Within DFT-r2SCAN, interstitial manganese (Mn_i) diffusion in rhodium monosilicide in Pnma, #62 (axes b < a < c) (remark: not checked against measurements) is found to have a migration energy along [010] of 0.59 eV, an in-plane migration barrier, (100) plane of 0.79 eV, a migration energy for three-dimensional diffusion of 1.42 eV and a dissolution energy of Mn at the rate-limiting saddle point (reference: bulk manganese) of 3.23 eV.
A Ga_In-Mo_In pair in cubic diindium trioxide (charge +3, on the In site with 6 O at 2.13 to 2.23 Å, atom: O with 1 Mo at 1.81 Å and 2 In at 2.30 to 2.39 Å, 1.8 Å from the defect) was studied in PBEsol ΔSCF on r2SCAN geometries (remark: such values missed their lab check), where its O 1s core-level shift (CLS) referenced to the ideal bulk crystal equals 1.64 eV.
The band of the Ge-Si stretch of SiH3 bonded to Ge (one mode per cell) at the reacting site after the step SiH3Cl(g) → SiH3* + Cl* (at the two atoms of one dimer (bare Ge and bare Ge)) on otherwise H-covered Si(001)-2×1 (2.4 nm² cell) was studied in r2SCAN+rVV10 (remark: the product may have lower forms), where its harmonic frequency ω equals 351 cm⁻¹ and its harmonic frequency ω of the deuterated analog (D for H) equals 340 cm⁻¹.
Within LAK with a full core hole on r2SCAN geometries, an O atom (of a hydroxyl; neighbours Ga at 1.86 Å (which has 4 O), Ga at 1.95 Å (5 O); H at 1.009 Å; 1.01 Å from the defect) at interstitial H (charge +1; as a hydroxyl; nearest metals Ga at 2.4 Å, Ga at 2.4 Å, Ga at 2.6 Å, Ga at 2.7 Å and Ga at 3.4 Å) in amorphous form of Ga2O3 (1 eV broadening, energy scale calibrated to ZnO's measured peak) (remark: not checked against measurements; a learned potential made the glass) is found to have a maximum cross-section σ_max of the 1st of 4 O K-edge absorption peaks of 1.22 Mb, an O K-edge XAS intensity at the top of peak 2 of 4 (as a cross section) of 1.29 Mb, an O K-edge absorption cross section at the 3rd of 4 peaks of 0.67 Mb and a photoabsorption cross-section σ at O K-edge peak 4 of 4 of 0.35 Mb.
An ordered alloy with Ga substituting for 1 of 16 Cu atoms in copper in Fm-3m, #225 (neutral Cu15Ga cell of symmetry Im-3m, in tension along [110], other stresses relaxed) was studied in DFT-r2SCAN, where its transverse strain perpendicular to the loading direction and to [001] at 1% tensile strain equals 0.2 %, its transverse strain perpendicular to the loading direction and to [001] at 2.5% tensile strain equals 0.4 %, its transverse strain perpendicular to the loading direction and to [001] at 5% tensile strain equals 1.0 %, its transverse strain perpendicular to the loading direction and to [001] at 6.2% tensile strain equals 1.3 %, its transverse strain perpendicular to the loading direction and to [001] at 6.9% tensile strain equals 1.6 % and its transverse strain perpendicular to the loading direction and to [001] at 7.5% tensile strain equals 1.8 %.
Within DFT-r2SCAN, an Al_N center in wurtzite aluminium nitride in P63mc, #186 (net spin 2 μB at charge 0 and 1 μB at charge -1) (remark: from an extrapolated curve; such barriers missed their lab check, and real ones can be far lower) is found to have a classical e⁻ capture barrier (CCD curve crossing, q_initial = 0) of 0.22 eV.
Within r2SCAN+rVV10, fluorinated monoclinic HfO2(-111) (restructured, F-bearing) after a surface uptake of 1.5 HF nm⁻² (1.31 nm² cell) (remark: a rebuilt layer, which a real surface needn't reach) is found to have a number of cleaved back bonds in the supercell of 5.
Al(N(CH3)2)(iPr-amd) adsorbed on Al/Cu-terminated η2-CuAl(001) (axes b < c < a) (iPr-amd: N,N'-diisopropylacetamidinate) was studied in r2SCAN+rVV10//rev-vdW-DF2 (remark: the same calculation in rev-vdW-DF2 missed its lab check), where its formation energy w.r.t. Al(s) + CH4(g) + NH3(g) + H2(g) equals 6.31 eV.
Within r2SCAN+rVV10, the reaction O-H* + Si3H8 → O-SiH2(SiH3)* + SiH4 (first ligand exchange) on amorphous SiO2 with 4.1 OH per nm² (1.45 nm² cell) (remark: one patch of a glass that a learned potential made) is found to have a TS bond length of the new H-Si bond of 2.13 Å, a TS bond length of the new Si-O bond of 1.85 Å, a TS bond length of the scissile O-H bond of 1.05 Å, a Si-Si distance at the transition state (a bond that the reaction breaks) of 2.77 Å and a lower bound on the imaginary barrier frequency ω‡ of 362 cm⁻¹.
the reaction Ti(N(CH3)2)2Cl2* → Ti(N(CH3)2)Cl2* + N(CH3)2* on Al-terminated γ-TiAl(110) precovered with 6.6 H per nm² (1.37 nm² cell) was studied in harmonic transition-state theory on RPBE//rev-vdW-DF2 (remark: counts from the reactant's rearranged layer; may be too fast, as any rise to the separated fragments isn't counted), where its log10(reaction probability per collision from the gas) at 300 °C, site blocking by the layer ignored equals -9.2.
aluminium arsenide in F-43m, #216 (under a constant hydrostatic pressure of 4 GPa, in shear on (111) along [11-2], other stresses relaxed, stress and strain counted from the hydrostatic state) was studied in DFT-r2SCAN, where its separation of the aluminum–arsenic neighbours most extended by the load when sheared to 17.5% strain equals 2.435 Å, its separation of the aluminum–arsenic neighbours most extended by the load when sheared to 21% strain equals 2.442 Å, its separation of the aluminum–arsenic neighbours most extended by the load when sheared to 24.5% strain equals 2.448 Å, its separation of the aluminum–arsenic neighbours most extended by the load when sheared to 28% strain equals 2.456 Å, its separation of the aluminum–arsenic neighbours most extended by the load when sheared to 31.5% strain equals 2.464 Å and its separation of the aluminum–arsenic neighbours most extended by the load when sheared to 35% strain equals 2.471 Å.
the reactant complex of the gas-phase abstraction CuCl + GeH3 → Cu + GeH3Cl (doublet) was studied in r2SCAN-D4//ωB97X-D3(BJ) (remark: not checked against measurements), where its ΔH(298 K) relative to separated reactants equals -163.9 kJ mol⁻¹.
The reaction BH2* → BH* + H* (decomposition of an adsorbed fragment; the group's H moves to a surface Si atom that is three or more bonds from its site, and its B atom bonds to a surface Si atom that is two bonds from its site) at the two atoms of one dimer (Si-BH2 and Si-H) on otherwise clean (2×1)-Si(001) with a lone C atom right below the active site (2.36 nm² cell) was studied in r2SCAN+rVV10 (remark: a further reaction gives a lower product; the surface rearranged as it relaxed), where its change in zero-point energy on reaction equals -0.02 eV.
the step Rh(CH2CHCH2)3* + H* → Rh(CH2CHCH2)2* + CH3CHCH2* on Rh(111) with a preadsorbed H coverage of 5.1 nm⁻² (1.57 nm² cell) was studied in harmonic transition-state theory on RPBE//rev-vdW-DF2 (remark: a lower path, on which other bonds change too, may exist; the path may rise further; only an estimate, as no saddle converged; may be too fast, as any rise to the separated fragments isn't counted), where its log10 k_fwd (s⁻¹ per site, unit coverages) at 200 °C equals 5.6, its log10 k_fwd (s⁻¹ per site, unit coverages) at 300 °C equals 6.7 and its log10 k_fwd (s⁻¹ per site, unit coverages) at 400 °C equals 7.4.
Within DD-PBE0 on HSE06 geometries, a vanadium substitutional on aluminum in α-aluminum(III) oxide (charge +1, spin 1/2, about C1 symmetry, nucleus: V with 6 O at 1.80 to 2.00 Å, part of the defect and with the most spin) (remark: transition-metal guests' couplings missed their lab check; the orbital term is left out, and may be large) is found to have an A_iso(⁵¹V) of -125 MHz and a vanadium-51 axial hyperfine parameter b (with A∥ = a + 2b) of -114 MHz.
Within DFT-HSE06, interstitial oxygen near the 4H-SiC(11-20)/SiO2 interface (1.7 Å into the 4H-SiC from interface 2, bonded to 3 Si at charge +2, bonded to 1 C + 1 Si at charge -2) (remark: one site in one model; includes a wider rearrangement of the stack; this method missed its lab check) is found to have a (0/-2) charge transition level above the VBM of 4H-SiC of 3.07 eV, an energy of the 4H-SiC CBM above the 0/-2 transition level of 0.07 eV, an E(0/-2) − EV, with EV of amorphous SiO2 of 5.18 eV and a (0/-2) charge transition level below the CBM of amorphous SiO2 of 2.29 eV.
the CHCCCO/Ir(100) adsorption system was studied in r2SCAN+rVV10//rev-vdW-DF2 (remark: the same calculation in rev-vdW-DF2 missed its lab check), where its E_form (ref. CH4(g), H2O(g), H2(g)) equals 5.37 eV.
Within DFT-r2SCAN, an O atom (bonded to 1 In and 3 Zn; 2.58 Å from the defect) at interstitial H (charge -1; as H on metal; nearest metals Zn at 1.7 Å, Zn at 2.0 Å, In at 2.0 Å, In at 2.8 Å and Zn at 3.3 Å) in amorphous oxide of In and Zn in the atomic ratio 1:2 (remark: not checked against measurements; a learned potential made the glass; it may ionize in a larger cell; usually not the lowest form at this charge; without the cell's charged background, about 0.2 eV higher per unit of positive charge; with the core hole its sign may differ) is found to have an initial-state O 1s core-level binding energy shift relative to the O average in the defect-free film of 0.06 eV and an initial-state O 1s core-level binding energy shift relative to the same atom in the defect-free structure of -0.41 eV.
Within PBEsol + defect scattering theory, a Cl_i-V_Y pair in Al3Y in P63/mmc, #194 (remark: not checked against measurements; another form may be the real one) is found to have a direction-averaged residual resistivity per atomic percent in the dilute limit of 54.2 μΩ cm per at.%.
N2 as a molecular interstitial in an amorphous oxide with cation composition In:Ga = 1:5 (mean over sites beside voids) was studied in HISS (remark: a learned potential made the glass; not checked against measurements; a lower hop is often missed; one hop doesn't show how mobile it is), where its lowest single-hop migration barrier of N2 in charge state 0 equals 2.07 eV.
Within PBE0-D3(BJ)/SMD//B3LYP-D4, the aqueous hydrolysis of the germanium model compound Ge(GeH3)(OH)2-GeH3 at the Ge-Ge bond (1 further explicit water, in pure water, direct path with no adduct) (remark: this method missed its lab check; ωB97M-V's barriers for Ge and SiGe are far above those from measured etch rates) is found to have an overall free-energy barrier ΔG‡ (25 °C, largest climb from the reactants or any earlier minimum) of 152.0 kJ mol⁻¹ and a log10 of the reaction rate per bond in 1/s from the Eyring equation for pure water at 25 °C of -13.8.
Within PW6B95-D3(BJ)//ωB97X-D3(BJ), the product complex of the gas-phase ligand exchange VOCl3 + Al(C2H5)3 → VO(C2H5)Cl2 + Al(C2H5)2Cl (singlet) (remark: not checked against measurements) is found to have a ΔH(298 K) relative to separated reactants of -150.9 kJ mol⁻¹.
Within harmonic transition-state theory on rev-vdW-DF2, the reaction Ru(CH3CH)Cp(CO)2* → RuCp(CO)2* + CH3CH* on Ru(10-11) (remark: this method missed its lab check on barriers; an adsorbate's ring lies on the surface, and has nearly left its metal; a lower path, on which other bonds change too, may exist) is found to have a log₁₀ of the forward rate constant kf (s⁻¹) at 200 °C of 11.3, a log₁₀ of the forward rate constant kf (s⁻¹) at 300 °C of 11.7 and a log₁₀ of the forward rate constant kf (s⁻¹) at 400 °C of 11.9.
diamond(111), with one H on each top C atom, after adsorbing 18.3 O per nm² (0.88 nm² cell) was studied in HSE06//r2SCAN+rVV10 (remark: r2SCAN+rVV10 missed its lab check on level shifts), where its vacuum-level shift ΔE_vac from the unmodified surface, with the slab-interior potential as reference equals 2.13 eV.
An O atom (bonded to 1 In and 2 Ga; 3.76 Å from the defect) at interstitial H (charge +1; as a hydroxyl; nearest metals Ga at 2.5 Å, In at 2.7 Å, In at 3.0 Å, Zn at 3.0 Å and Ga at 3.1 Å) in amorphous 1:2:1 indium-gallium-zinc oxide was studied in HSE06 on r2SCAN geometries (remark: such values missed their lab check; a learned potential made the glass), where its ¹⁷O quadrupole coupling C_Q (eQV_zz/h) equals 5.49 MHz.
Within PBEsol on HSE06 geometries, a B_Si-H_i pair in hafnium(IV) silicate in I41/amd, #141 (charge +1, spin 1/2, about C1 symmetry, nucleus: B with 4 O at 1.41 to 1.58 Å, part of the defect, 1.55 Å from the atom with the most spin) is found to have a ¹¹B Fermi contact term A_iso of -14.7 MHz, a ¹¹B anisotropic hyperfine constant b (A∥ = a + 2b) of 2.04 MHz, a ¹¹B nuclear quadrupole coupling eQV_zz/h of -1.08 MHz and a net spin within the atom's Voronoi cell of -0.010 electrons.
Within HSE06 on r2SCAN geometries, a Zn atom (bonded to 4 O; 3.23 Å from the defect) at an O vacancy holding one H (charge -1; as H on metal; the missing O was bonded to 1 In and 3 Zn; nearest metals Zn at 1.9 Å, Zn at 2.1 Å, Zn at 2.1 Å, In at 2.2 Å and Zn at 3.1 Å) in amorphous oxide of In and Zn in the atomic ratio 1:3 (remark: such values missed their lab check; a learned potential made the glass; it may ionize in a larger cell; metals trap two of the electrons, and in HSE06 such forms are almost never as stable as charge +1) is found to have a zinc-67 quadrupolar coupling C_Q of -28.1 MHz.
Within RPBE//rev-vdW-DF2, the surface reaction SiH3Cl_ad → SiH3_ad + Cl_ad on Si-terminated Mo3Si(110) in the presence of 5.9 coadsorbed I per nm² (1.35 nm² cell) (remark: not checked against measurements; an adsorbed state may be short-lived) is found to have a reaction energy at infinite separation of the adsorbed species of 1.97 eV.
Within DFT-r2SCAN, a Zn atom (bonded to 5 O; 3.59 Å from the defect) at an O vacancy holding one H (charge -1; as H on metal; the missing O was bonded to 1 In and 3 Zn; nearest metals Zn at 1.8 Å, Zn at 2.0 Å, Zn at 2.2 Å, In at 2.7 Å and Zn at 3.0 Å) in amorphous oxide of In and Zn in the atomic ratio 1:5 (remark: such values missed their lab check; a learned potential made the glass; it may ionize in a larger cell; metals trap two of the electrons, and in HSE06 such forms are almost never as stable as charge +1; includes a lasting rearrangement of the glass) is found to have a zinc-67 quadrupolar coupling C_Q of -20.3 MHz and a quadrupolar asymmetry of 0.35.
Within r2SCAN with semicore states, an O atom (bonded to 2 Ga and 2 Zn at 1.88 to 2.12 Å) in amorphous oxide of Ga and Zn in the atomic ratio 1:1 (defect-free, quenched sample 4) (remark: such values missed their lab check; a learned potential made the glass) is found to have a ¹⁷O quadrupole coupling C_Q (eQV_zz/h) of 3.60 MHz.
an antiparallel bilayer of CdI2-type ZnCl2 on HfS2 sliding from AbC AcB to AbC BaC stacking (sites lettered from the bottom, anions in capitals, strained to a common lattice) was studied in optB86b-vdW (remark: not checked against measurements), where its lattice constant equals 3.585 Å, its change in the electrostatic potential offset (upper vacuum plateau minus lower) equals -38.8 mV, its switchable 2D polarization (half the absolute change in out-of-plane dipole moment per unit area) equals 0.172 pC/m and its peak interlayer shear stress out of AbC AcB stacking equals 302 MPa.
the reaction Al(MeCp)I2* → AlI2* + (MeCp)* on Al-terminated D023-ZrAl3(110) was studied in RPBE//rev-vdW-DF2 (remark: this method puts whole depositions too far uphill), where its reaction energy at infinite separation of the adsorbed species equals -0.37 eV.